SnSSe [P3m1, #156] by DFT (LDA) -> hole mass (harmonic mean over directions) 0.653 m_e
Sn3SSe5 [Cm, #8], sheet, 2-layer stack by r2SCAN+D3(BJ) -> hole mass (harmonic mean over directions) 0.360 m_e
BaSrZr2O6 [R3m, #160] by PBEsol+U -> hole mass (harmonic mean over directions) 1.242 m_e
BaSrCaMoO6 [F-43m] by DFT-PBE (remark: doubtful) -> hole mass (harmonic mean over directions) 1.712 m_e
AgGaTe2 [I-42d] by DFT-r2SCAN -> hole mass (harmonic mean over directions) 0.168 m_e
SnGeSTe [Cm, #8] by BLYP -> hole mass (harmonic mean over directions) 0.160 m_e
Pb3Si2GeC6 [P31m, #157] by DFT-PBE -> hole mass (harmonic mean over directions) 0.224 m_e, shear modulus (Hill average) 90.26 GPa, Young's modulus (Hill average) 219.2 GPa, highest zone-centre vibration of the computed cell 765.9 cm⁻¹, energy of mixing from PbSiC2 and PbGeC2 in the P3m1 structure -5.890 meV/atom
HfTi2Ni3Sn3 [Imm2, #44] by DFT-PBEsol -> hole mass (harmonic mean over directions) 0.811 m_e
Nb2O5 [P21/m], sheet, 1 layer by PBE+D3(BJ) (remark: doubtful) -> hole mass (harmonic mean over directions) 1.597 m_e
CaCdZn2O4 [Amm2, #38] by DFT-PBEsol -> hole mass (harmonic mean over directions) 0.587 m_e, shear modulus (Hill average) 18.07 GPa, Young's modulus (Hill average) 51.23 GPa, highest zone-centre vibration of the computed cell 564.5 cm⁻¹, energy of mixing from CdZnO2 and CaZnO2 in the Cmmm structure -2.140 meV/atom, Poisson's ratio (Hill average) 0.418
Sr6N2BiSb [Fm-3m] by DFT-PBEsol (remark: doubtful: the gap is so narrow that the bands may be inverted) -> hole mass (harmonic mean over directions) 0.148 m_e
Al3As2Sb [Imm2] by DFT (LDA) (remark: doubtful) -> hole mass (harmonic mean over directions) 0.201 m_e
Cs2Pb2BrCl5 [I4/mmm, #139] by PBE+D3(BJ) -> hole mass (harmonic mean over directions) 0.190 m_e, highest zone-centre vibration of the computed cell 254.5 cm⁻¹
YSc2In2N5 [C2/m, #12] by DFT-PBE (remark: doubtful) -> hole mass (harmonic mean over directions) 0.744 m_e
InGaSSe [R3m, #160], sheet, 2-layer stack by r2SCAN+D3(BJ) (remark: doubtful) -> hole mass (harmonic mean over directions) 3.447 m_e
Ti2SnGeO8 [Immm] by DFT-PBEsol -> hole mass (harmonic mean over directions) 1.627 m_e, shear modulus (Hill average) 104.5 GPa, Young's modulus (Hill average) 269.5 GPa, highest zone-centre vibration of the computed cell 784.5 cm⁻¹, Poisson's ratio (Hill average) 0.290, longitudinal speed of sound in a polycrystal 8.074 km/s